Simulation summary

A Cl atom (bonded to Hf, and to In of the surface) of intact adsorbed HfCl4 on bare (110) face of In0.5Ga0.5As (θ = 0.69 nm⁻²) was studied in r²SCAN+rVV10 (remark: the alloy is an ordered stand-in), where its Cl–Hf bond length equals 2.41 Å, its distance from adsorbate Cl to the bonded surface In atom equals 2.83 Å and its height relative to the topmost heavy atom of the surface before adsorption equals 1.7 Å.
Within r²SCAN+rVV10, a Cl atom (bonded to Hf, and to Zr of the surface; accepting an H bond from O; one of 2 alike) of intact adsorbed HfCp2Cl2 on hydroxylated m-ZrO2(-111) at a bridging OH coverage of 4.5 nm⁻² (θ = 0.75 nm⁻²) (remark: partly dissociated, with a bond stretched by over 18%; at best metastable, as a reacted form is lower; a bond of the surface opens) is found to have a Cl–Hf bond length of 2.62 Å, a distance from adsorbate Cl to the bonded surface Zr atom of 2.78 Å, a H···acceptor distance of the hydrogen bond accepted from O of 2.59 Å and a height relative to the topmost heavy atom of the surface before adsorption of 0.8 Å.